First-principles data

Within DFT-r2SCAN, BiSc4Te3 in R-3m, No. 166 is found to have a modulus of elasticity in shear of 35 GPa and an elastic modulus of 88 GPa.